Calculated properties

1. 5-coordinate surface site on α-AlF3(01-12), ligand transfer F* + AlCl(CH3)2 → CH3* + AlFCl(CH3), which hands CH3 to a top Al atom (originally bonded to 5 F), 1.92 nm² surface cell: r²SCAN+rVV10 (remark: the saddle may be that of another motion) difference in zero-point energy between the transition state and the adsorbed state (TS minus adsorbed) 0.01 eV, zero-point vibrational energy correction to the TS energy, with separated reactants as the zero of energy 0.07 eV
2. polar dissociation of an isolated Fe(CO)2(NO) molecule to Fe(CO)2⁺ and NO⁻ by electron impact: ωB97M-V//ωB97X-D3(BJ) (remark: not checked against measurements; spin-contaminated) thermochemical threshold at 0 K 8.11 eV
3. tetragonal (P42/nmc) ZrO2 with Si on 6.25% of the cation sites, clamped to the polar phase's (111) plane at +2% biaxial strain, in its own lowest orientation, one quasi-random Zr30Si2O64 cell: r²SCAN+rVV10 (remark: the tetragonal cell is distorted, and is tetragonal only on average) mean Si charge state from Bader partitioning, positive for electron loss 3.31 e, mean Zr charge state from Bader partitioning, positive for electron loss 2.69 e, mean O charge state from Bader partitioning, positive for electron loss -1.37 e
4. Ti(N(CH3)2)4 adsorbed on Si-terminated C54-TiSi2(111): rev-vdW-DF2 minimum bond length from adsorbed-species titanium to surface silicon 2.94 angstrom, shortest bond from adsorbate Ti to surface Ti 3.18 angstrom, minimum bond length from adsorbed-species nitrogen to surface silicon 1.86 angstrom, maximum Ti–N bond distance in the adsorbate 2.31 angstrom, maximum C–N bond distance in the adsorbate 1.48 angstrom
5. amorphous Si3N4 surface with 4.3 NH2 nm⁻² and 4.3 NH nm⁻², reaction N-H* + Ru(EtCp)2 → N-Ru(EtCp)* + EtCpH (Ru(EtCp)2 = bis(ethylcyclopentadienyl)ruthenium) at a full inhibitor layer of dichlorodimethylsilane (bound by SiMe2Cl2 + H* → SiC2H6Cl* + HCl; 2.6 per nm²), less one molecule per cell,, 1.16 nm² supercell: r²SCAN+rVV10 (remark: not checked against measurements; its edge-sharing tetrahedra may be unusually reactive; one patch of a glass that a learned potential made; the slab has a lower form) apparent activation energy relative to the separated reactants 1.90 eV, energy barrier with respect to the adsorbed state 2.82 eV, ΔE‡ shift of the TS level by the inhibitor (inhibited − uninhibited, best site on each) 0.28 eV, ΔE_rxn (separated reactants → adsorbed products) 0.88 eV, reaction energy including product desorption, relative to the separated reactants 1.99 eV
6. InGaZnO4 in the amorphous phase, Zn atom (bonded to 4 O; 1.80 Å from the defect) at an O vacancy (charge +2; the missing O was bonded to 2 Ga and 1 Zn; nearest metals Zn at 1.8 Å, Ga at 2.2 Å, Ga at 2.3 Å, Zn at 2.9 Å and Zn at 3.4 Å): r²SCAN (remark: such values missed their lab check; a learned potential made the glass) ⁶⁷Zn NMR quadrupolar coupling parameter C_Q -16.9 MHz, quadrupole asymmetry parameter η 0.69
7. amorphous SiO2 bearing 4.1 OH groups per square nanometer, Si atom (in SiH2; bonded to 2 H, and to O and Si of the surface) of reacted SiH2 (inserted into a surface Si-O bond), adsorption density 0.69 nm⁻²: r²SCAN ΔSCF on r²SCAN+rVV10 geometries (remark: its lab check passed, but had no case like this; one small patch, and a learned potential made the glass; the surface is metastable, as it has a lower form; other products may be lower) Si 2p3/2 core ionization energy (relative to the vacuum level of the surface with no adsorbate, calibrated using one experimental peak) 107.07 eV, Si 2p3/2 relative binding energy (substrate line set to zero) -1.79 eV, Si 2p3/2 core-level shift excluding final-state screening, relative to the same line of the substrate -1.33 eV, final-state (screening) contribution to the Si 2p3/2 binding energy shift from the substrate line -0.46 eV
8. Cu2O(100) with 5.6 bridging OH/nm² (model of native copper oxide), MoCl5 adsorbed on a full inhibitor layer of (dimethylamino)trimethylsilane (bound by SiMe3(NMe2) + H* → SiC3H9* + C2H7N; 2.8 per nm²), 1.43 nm² supercell: transition-state theory on HSE06-D3(BJ)//r²SCAN+rVV10 (remark: not checked against measurements; its electronic state is in doubt; the adsorbed precursor is ionized, so this holds only at about one per cell; with estimated vibrations) molecular desorption activation energy from the local Arrhenius slope at 400 °C 0.64 eV, log10 of the molecular desorption rate constant in s⁻¹ at 250 °C 10.1, log10 of the molecular desorption rate constant in s⁻¹ at 400 °C 11.6, log10 of the molecular desorption rate constant in s⁻¹ at 550 °C 12.4
9. single Mo adatom on the Co(0001) surface whose outermost layer is one-quarter Pb: RPBE (remark: the same calculation in r2SCAN+rVV10 missed its lab check on metal adatoms; the added element's arrangement is assumed; one such structure, met by chance) adsorption energy relative to the gas-phase atom after incorporation into or restructuring of the surface -4.982 eV
10. S-substitutional Zr in freestanding ML 1T-ZrS2: dielectric-dependent range-separated hybrid r²SCAN (remark: a further charge may be stable; a charge is only barely stable) highest stable charge state 2 e, most negative stable charge state -2 e
11. InP(001)-2×2:H, reaction Ga(CH3)3(g) + H* → Ga(CH3)2* + CH4(g) (exchange with a surface group; the molecule's C atom bonds to the surface group's H atom, and the rest of the molecule stays on the surface) at a surface P atom, one H adsorbed on each dimer, 1.39 nm² slab cell: RPBE//r²SCAN+rVV10 (remark: not checked against measurements) activation energy with respect to the adsorbed reactant 0.77 eV, TS energy vs. separated reactants 0.78 eV, energy barrier of the reverse surface reaction, from adsorbed products 1.28 eV
12. cyclo[CCH(O)CH2CH2CCHCH2CH2] adsorbed on Ru(0001): rev-vdW-DF2 total net Bader charge summed over the adsorbate atoms -1.08 e, work function change upon adsorption at one adsorbate per 1.02 nm² -0.95 eV, wavenumber of the stiffest harmonic adsorbate mode 2999 1/cm
13. SiO2/Si(001) (model 3), Si dangling bond (backed by three Si, a centre of the Pb family) with P in place of the Si near the interface, d_int = 0.9 Å (in Si, from interface #1): HISS (remark: one site in one model; not checked against measurements) passivation reaction energy (negative if exothermic) exchanging atoms with black P and Si (Fermi level at mid-gap of Si) -1.69 eV
14. transition state of the gas-phase reaction MoOF4 + Si(OOH)(OSiH3)3 → MoO(OOSi(OSiH3)3)F3 + HF, singlet path; second reactant: a molecular model of a hydroperoxide; surface modeled: silica: ωB97X-D3(BJ) (remark: another of the model's groups binds in the highest saddle, which may lie too low) modulus of the imaginary frequency ω‡ 570 1/cm, molybdenum–oxygen interatomic distance for the additional bond joining the reactants 2.14 angstrom, Mayer bond order of the additional Mo–O bond between the two reactants 0.36, Σq_Hirshfeld (atoms of reactant 1) -0.12 e
15. Al(N(CH3)2)(C2H5) adsorbate on Al3Ta(110) with Al termination: rev-vdW-DF2 d_C–N of the adsorbed species 1.48 angstrom
16. atomic Al adsorbed on Al/Sc-terminated Al3Sc(111) precovered with 16.4 Al per nm², surface cell area 1.16 nm²: rev-vdW-DF2 (remark: this method missed its lab check on clean surfaces; the surface itself rearranges; the layer rearranges into a lower form than its reference; an adsorbed state may be short-lived) formation energy against Al(s) 0.34 eV, weakening of adsorption relative to the clean surface (positive if weaker) 0.29 eV
17. InI3 adsorbed on bare Cu(111), coverage 1.14 per nm², intact: r²SCAN+rVV10 (remark: partly dissociated, with a bond stretched by over 18%; at best metastable, as a reacted form is lower in r2SCAN+rVV10) q_ads (Bader, net) -0.65 e, Φ(with adsorbate) − Φ(without adsorbate) -0.95 eV
18. flat, uncontaminated (10-11) face of C40 TaSi2 with Si as the outermost layer, (Si) subsurface layer 0.67 Å below the top layer as cut, p(1×1) cell: LAK + Boltzmann transport (remark: the same calculation in r2SCAN missed its lab check on pure metals; a lower electronic state was found but not used) degree of diffuse electron scattering, 1 - p (0 when purely specular) 0.529, direction-averaged (ρ − ρ_bulk)·d per surface of a thick film 21.00 μΩ cm nm, one surface's contribution to (ρ − ρ0)d in a thick film with current along [1-210] 13.84 μΩ cm nm, one surface's contribution to (ρ − ρ0)d in a thick film with current along [10-1-2] 28.09 μΩ cm nm, fraction of drift momentum lost in electron scattering, 1 - p, before relaxation (0 if specular) 0.550, (ρ − ρ_bulk)·d per surface of a thick film in the fully diffuse limit 39.73 μΩ cm nm
19. aqueous [Co(N2H4)(H2O)5]²⁺, octahedral, quartet, ligand bound by 1 amine N; ligand, in any protonation state: hydrazine: ωB97M-V/SMD//B3LYP-D4 with no outer waters highest occupied MO energy -9.931 eV, lowest unoccupied molecular orbital (LUMO) energy (state may be diffuse) 0.427 eV, ΔG_solv (implicit solvent) -877.5 kJ mol⁻¹, dipole moment about the center of mass 3.43 D
20. tetragonal WSi2: r²SCAN + Boltzmann transport (remark: this method missed its lab check) a-axis electron mean free path at 295 K, ρλ/ρph 44.0 nm, phonon-limited electron mean free path at 295 K along the c axis, calculated as ρλ divided by the phonon-limited resistivity 53.8 nm, electron mean free path along [100], weighted by contribution to the current, at 295 K 46.8 nm, current-weighted electron MFP along c at 295 K 54.1 nm
21. BMe3 adsorbed on fluorinated α-Al2O3(0001), with 15.3 bridging F per nm², not dissociated, surface concentration 0.73E14 cm-2: ωB97M-V//r²SCAN+rVV10 (remark: not checked against measurements) adsorption energy (negative if bound) -0.34 eV
22. coincidence interface of tetragonal MoSi2(110) with Ti(0001), commensurate 4:9 supercell, rotated 0.1°, with Ti strained 2.8%/2.5%: r²SCAN (remark: an idealized interface) minimum interfacial Mo-Ti distance 2.55 angstrom, minimum interfacial Si-Ti distance 2.43 angstrom
23. 4H-SiC, chlorine diffusing interstitially, path: the lowest for long-range travel within one plane, charge -1: GGA-PBEsol (remark: a rival form or path lies close; not checked against measurements) lowest eigenvalue of the saddle-point elastic dipole tensor relative to the orientation-averaged ground state (positive for lattice expansion) -2.1 eV, middle eigenvalue of ΔP = P_saddle − ⟨P_ground state⟩, with ⟨ ⟩ the average over orientations (positive for lattice expansion) -2.0 eV, maximum eigenvalue of the elastic dipole difference P_saddle − ⟨Pgs⟩, with ⟨ ⟩ the average over orientations (positive = expansive) 9.6 eV
24. gaseous SiFBr2⁻, singlet, anion of: dibromofluorosilyl radical: ωB97X-D3(BJ) r(Si-F) 1.650 angstrom, Si–Br interatomic distance (central atom to ligand) 2.393 angstrom, Br–Si–Br valence angle 97 °, Br–Si–F valence angle 96 °
25. bare Mo(110) slab, C atom (in C5O5W; bonded to O and W, and to 3 Mo of the surface; one of 3 alike) of the adsorbed product of the step W(CO)6 → W(CO)5* + CO*, adsorption density 0.89 nm⁻²: PBEsol ΔSCF on r²SCAN+rVV10 geometries (remark: its lab check passed, but had no case like this; the product may have lower forms) C 1s XPS peak position on a Fermi-referenced binding-energy scale calibrated with one measured line 284.83 eV
26. wurtzite Al0.67Sc0.33N with Y on 8.33% of the cation sites, (0001) film at -1% biaxial strain, one quasi-random Al28Sc16Y4N48 cell, single domain: r²SCAN+rVV10 (remark: not checked against measurements) elastic constant C11 282 GPa, elastic constant C12 153 GPa, elastic constant C13 133 GPa, elastic constant C33 216 GPa, elastic constant C44 88 GPa
27. gas-phase reaction Ti(NMe2)3(OtBu) → Ti(NMe2)3(OH) + Me2C=CH2: r²SCAN-D4//ωB97M-V (remark: not checked against measurements) enthalpy of activation at 298 K (one step) 224.5 kJ mol⁻¹
28. aqueous cleavage of the Si-O bond of Si(OSi(OH)3)2F-OSi(OH)3 (a cluster model of SiO2) by OH⁻, plus 3 explicit H2O, etchant conc. 1 M, proceeding associatively: ωB97M-V/SMD//B3LYP-D4 (remark: this method missed its lab check) gas-phase electronic contribution to ΔG‡ at 25 °C 37.4 kJ mol⁻¹, continuum solvation contribution to ΔG‡ at 25 °C 17.5 kJ mol⁻¹, zero-point energy contribution to the Gibbs free energy of activation at 25 °C -4.1 kJ mol⁻¹, thermal correction to ΔH‡ at 25 °C (ZPE not included) -3.1 kJ mol⁻¹, entropy term (-TΔS) of the free energy barrier at 25 °C 8.8 kJ mol⁻¹
29. layered hexagonal AlN co-doped with 8.33 cat% Zn and 8.33 cat% Si, held flat, εxx = εyy = +3% referred to the wurtzite phase's (0001) plane, one SQS realization, Al40Zn4Si4N48: DFT-LDA (remark: not checked against measurements) energy referenced to the wurtzite film 216.3 meV per formula unit
30. the aqueous equilibrium [SiO2(OH)2]²⁻ + C2H6O2 ⇌ [SiO2(C2H5O2)(OH)]²⁻ + H2O, ligand, in any protonation state: ethylene glycol: DLPNO-CCSD(T)/CBS//B3LYP-D4 plus ωB97M-V/SMD solvation with no outer waters (remark: not checked against measurements, and ωB97M-V/SMD's mean absolute error on binding constants is 8.1 log units) log Keq at 25 °C 1.4
31. decomposition of adsorbed SiClN(C(CH3)(NCH(CH3)2))(CH(CH3)2) to adsorbed SiN(C(CH3)(NCH(CH3)2))(CH(CH3)2) and an adsorbed chlorine atom on the Ni/Si-terminated (111) surface of NiSi: rev-vdW-DF2 stretched Si-Cl bond length in the TS geometry (bond breaking) 2.40 angstrom, magnitude of the imaginary vibrational wavenumber at the saddle point, slab kept rigid 94 1/cm, total net Bader charge of the adsorbed species in the TS geometry -1.50 e, ΔZPE‡ (forward) -0.04 eV
32. SiFI2_ad → SiFI_ad + I_ad on RhSi(011) (MnP-type, Si-terminated, axes b < a < c): harmonic transition-state theory on optB88-vdW//rev-vdW-DF2 (remark: the same calculation in rev-vdW-DF2 missed its lab check on barriers; no saddle was found on the path) common logarithm of the rate constant of the back reaction in s⁻¹ per site, at 300 °C and unit coverages 9.0